Computed values

Compound & Symmetry & Case & Method & Remark & Result \\
\hline
SiMe3(OEt) adsorbed on amorphous SiO2 with 4.1 OH per nm² & - & undissociated, 0.69 molecules/nm² & r2SCAN+rVV10 in VASP & this method missed its lab check; one small patch, and a learned potential made the glass; the surface is metastable, as it has a lower form & adsorption energy (negative if bound) -1.03 eV \\
abstraction reaction MoOF$_{4}$ + CH$_{3}$ → MoOF$_{3}$ + CH$_{3}$F in the gas phase & - & - & PBE0-D3(BJ)//ωB97X-D3(BJ) & the same calculation in ωB97M-V missed its lab check on transition metals' reaction enthalpies & heat of reaction ΔH at 298 K -33.3 kJ/mol \\
CH$_{2}$C(C)C(CH)CH$_{2}$* + O* -> CH$_{2}$C(C)C(C)CH$_{2}$* + OH* on Ru (10$\bar{1}$5) & - & - & optB88-vdW//rev-vdW-DF2 & not checked against measurements & reaction energy with each species adsorbed separately 0.04 eV \\
atomic H adsorbed on Si-terminated C54-TiSi2(111) precovered with 4.4 CH3CH(CH3)O per nm² & - & A = 1.36 nm² & rev-vdW-DF2 & the surface itself rearranges; the layer has a lower arrangement that the search missed; the search may have missed a lower arrangement of the layer & q$_{Bader}$(ads) -0.65 e; adsorption-induced work function change 0.06 eV; maximum harmonic vibrational wavenumber of the adsorbate 1461 1/cm \\
bare NiSi(010), in the setting Pnma, whose b is the shortest axis & - & C atom (bonded to H and 2 C, and to Si of the surface) of intact adsorbed CoCp(CO)2, coverage 0.89 per nm² & PBEsol ΔSCF on r2SCAN+rVV10 geometries & not checked against measurements; the thin slab distorts; the surface is metastable, as it has a lower form; partly dissociated, with a bond stretched by over 18%; a bond of the surface opens & core-level C 1s binding-energy shift (relative to C bonded to H, 2 C and Co in gaseous CoCp(CO)2, after adding the adsorbate-free surface's work function) -1.93 eV \\
unmodified rhodium (111) & - & ordered monolayer of the thiol C8H18S (R-SH → RS* + ½ H2, R = octyl), packing density 5.36 molecules/nm², 1 per supercell & optB88-vdW on rev-vdW-DF2 geometries & not checked against measurements & average reaction energy per adsorbate (uncoated surface and gas as reference, negative = favourable) -2.63 eV \\
O vacancy decorated with 2 H atoms near the amorphous HfO$_{2}$/amorphous InGaZn$_{4}$O$_{7}$ interface & - & at a depth of 0.6 Å in amorphous InGaZn$_{4}$O$_{7}$ from interface 1 & HSE06 & one site in one model; a nearby site is lower; a lower state of another sort isn't counted; includes a wider rearrangement of the stack; a lower structure may be missing; the passivant doesn't stay bonded at the defect; not checked against measurements & total binding energy with respect to 2 isolated H atoms (positive = stable), Fermi level at the a-InGaZn$_{4}$O$_{7}$ valence band edge 9.57 eV; binding energy of 2 H relative to free atoms (positive = bound), with the Fermi level at midgap of amorphous InGaZn$_{4}$O$_{7}$ 7.09 eV \\
phosphosilicate glass (P/Si molar ratio 0.125, simulated as Si$_{32}$P$_{4}$O$_{74}$) & - & one triplet O2 molecule, min.-energy site, 1 cell, d(center–nearest atom) = 3.21 Å in pristine glass, min. contact d(O···O) = 3.22 Å & rev-vdW-DF2 on r2SCAN+rVV10 geometries & not checked against measurements; the glass is a bond-switching model; the search can miss sites where the gas takes an electron or reacts & ΔE$_{sol}$ (free gas → dissolved state, negative if exothermic) -0.32 eV \\
surface reaction AlClI_ads → AlI_ads + Cl_ads on RhAl(110), Al/Rh termination & - & - & harmonic transition-state theory on RPBE//rev-vdW-DF2 & a pose with a barely broken bond is lower; a lower path, on which other bonds change too, may exist & 200 °C forward rate constant, log10(k/s⁻¹) 6.2; 300 °C forward rate constant, log10(k/s⁻¹) 7.2; 400 °C forward rate constant, log10(k/s⁻¹) 8.0 \\
short-circuited thin-film capacitor of (001)-oriented P4mm PbTiO$_{3}$ contacted by the RuO$_{2}$ planes of two SrRuO$_{3}$(001) electrodes & - & 17 cation planes thick, ending in PbO, cubic perovskite SrRuO3 strained to fit the film, abrupt single-domain model, with Sr in place of all the outermost cations at its top interface, polarized toward the top interface & LDA on r2SCAN+rVV10 geometries & not checked against measurements; carriers spilled into the film in r2SCAN+rVV10, so barriers and fields reflect a pinned band edge, not the interface; a band edge is near the Fermi level in r2SCAN+rVV10, so carriers may spill into the film in the reference capacitor & electron barrier shift ΔΦ$_{e}$ at the upper interface (nonstoichiometric minus stoichiometric) -0.15 eV \\
bare W(110) slab & - & reaction MoO2Cl2 → MoCl* + O* + O* + Cl* (in which further bonds part too), supercell area of 1.13 nm² & RPBE//r2SCAN+rVV10 & r2SCAN+rVV10 missed its lab check on barriers; a higher saddle may lie on the way; a lower path may exist; other bonds change too & apparent activation energy relative to the separated reactants -2.38 eV; largest local barrier along the path, from an on-path minimum 0.18 eV \\
F on O's site in amorphous In-Ga-Zn oxide (In:Ga:Zn = 2:2:1) & - & at an O site originally bonded to Ga at 1.79 Å, In at 2.10 Å, In at 2.12 Å & HSE06 (relaxed in HSE06) & a learned potential made the glass; not checked against measurements; one site in one model & E$_{c}$ − ε(+/-) -0.57 eV \\
gaseous IrOBr2 & - & name: dibromooxoiridium & PBE0-D3(BJ)//ωB97X-D3(BJ) & not checked against measurements & vertical ionization energy 9.43 eV; IE_ad 9.29 eV; EA_vert 2.45 eV; adiabatic electron affinity (EA_a) 2.79 eV; vertical detachment energy (VDE) of the anion 3.33 eV \\
isolated neutral P–Sn atom pair & - & collision: head-on, energy: CM frame, electronic state: lowest found & scalar-relativistic Hartree-Fock & not checked against measurements & internuclear separation at closest approach for E = 1000 eV 0.562 Å; internuclear separation at closest approach for E = 3000 eV 0.3797 Å \\
Ta & Im$\bar{3}$m, no. 229 & substitutional Ag (Ag$_{Ta}$) & RPBE on r2SCAN geometries & not checked against measurements & dissolution energy of Ag, referenced to bulk Ag 0.76 eV \\
gaseous Ru(CO)4(thf)⁺ & - & doublet, cation of: tetracarbonyl(tetrahydrofuran)ruthenium & ωB97X-D3(BJ) & - & zero-point vibrational energy (ZPVE) 4.170 eV \\
adsorbed SiF$_{2}$ on Si-terminated Mo$_{3}$Si(110) & - & - & rev-vdW-DF2 & - & vibrational zero-point energy change accompanying adsorption 0.05 eV; q$_{Bader}$(ads) -0.13 e; adsorption-induced work function change at a coverage of one adsorbate per 1.35 nm² 0.41 eV; maximum harmonic vibrational wavenumber of the adsorbate 828 1/cm \\
reaction 2 CoH(PF3)4(g) + 9 Al(N(CH3)2)3(g) → Co2Al9(s) + 8 PF3(g) + 27 CH3NCH2(g) + 29/2 H2(g) & - & - & r2SCAN+rVV10//rev-vdW-DF2 & this method missed its lab check, putting depositions too far uphill & ZPE-uncorrected reaction energy (electronic energies only) 45.33 eV; ΔG$_{rxn}$ (200 °C, each gas at 1 bar) 12.17 eV; ΔG$_{rxn}$ (300 °C, each gas at 1 bar) 6.37 eV; ΔG$_{rxn}$ (400 °C, each gas at 1 bar) 0.56 eV \\
Cl replacing Mo at the coincidence heterointerface of the tetragonal polymorph of MoSi$_{2}$, (110) face, and the Ti-terminated (111) face of TiN & - & most open Mo site, solute density 1/0.71 nm⁻², coincidence cell 4:9, twist 0.1°, ε(TiN) = 0.9%, 0.6% & r2SCAN & not checked against measurements; an idealized interface, with no sites tried inside the TiN & solute segregation energy, referenced to a substitutional site in bulk MoSi$_{2}$ (negative values favour segregation) -3.35 eV \\
α-Al2O3 & R-3c & C on O's site next to Ga on Al's site, charge -1, C1 symmetry, local vibrational mode: the only one & PBEsol at r2SCAN's lattice & its lab check passed, but had no case like this & wave number within the harmonic approximation 962 1/cm \\
wz-GaN:Mg,W with 37.5% Mg and 12.5% W as percentages of all cation sites & - & 0 GPa, Ga$_{24}$Mg$_{18}$W$_{6}$N$_{48}$ quasirandom supercell, single configuration & r2SCAN+rVV10 & - & effective coordination number of Ga 3.6; mean bond length at Ga sites 1.936 Å; effective coordination number of Mg 3.8; mean bond length at Mg sites 2.062 Å; effective coordination number of W 3.9; mean bond length at W sites 1.873 Å \\
SiH2(NMe2)2 adsorbed on bare anatase TiO2(101) & - & undissociated, 0.86 molecules/nm² & rev-vdW-DF2//r2SCAN+rVV10 & not checked against measurements; partly dissociated, with a bond stretched by over 18% & adsorption energy (negative if bound) -1.30 eV \\
wurtzite Al$_{0.67}$Sc$_{0.33}$N(0001) film sandwiched between two Pt(111) electrodes under short-circuit boundary conditions & - & 8 cation planes thick, ordered alloy with zigzag chains of the rarer cation, fcc Pt strained to fit the film, abrupt single-domain model, with 2/3 N added for each outermost cation at its top interface, polarized away from the top interface & HSE06 band edges on the r2SCAN+rVV10 line-up & this method missed its lab check; an electrode reconstructed & electron Schottky barrier height with polarization pointing away from the interface 2.67 eV; φ$_{Bn}$ at the interface where P points from the film into the electrode 2.47 eV; hole Schottky barrier height with polarization pointing away from the interface 1.51 eV; hole barrier height for polarization directed toward the interface 1.71 eV \\
amorphous InGaZnO$_{4}$ with a low mass density of 5.53 g cm⁻³ & - & O atom (bonded to 3 In and 1 Zn at 2.01 to 2.42 Å), defect-free, melt-quenched sample 8 & r2SCAN & such values missed their lab check; a learned potential made the glass & C_Q(¹⁷O) -2.03 MHz; asymmetry parameter η of the electric field gradient tensor 0.46 \\